First-principles data

adsorbate-free Cu (111) facet, surface Cu atom (bonded to 9 Cu, and to N of the adsorbate; 0.1 Å above the adsorbate-free surface's top heavy atom; one of 2 alike) beside the adsorbed product of the step N2H4 → NHNH2* + H* (N2H4 dissociates at a bond to H), surface coverage 1.14 nm⁻² / r2SCAN ΔSCF on r2SCAN+rVV10 geometries (remark: the product may have lower forms) / Cu 2p3/2 binding energy (referenced to the Fermi level, calibrated to one measured line) 932.54 eV / ΔBE(Cu 2p3/2) vs. the substrate peak -0.26 eV / Cu 2p3/2 XPS shift due to initial-state effects, measured from the substrate's own peak -0.24 eV / relaxation contribution to the Cu 2p3/2 chemical shift with respect to the substrate peak -0.02 eV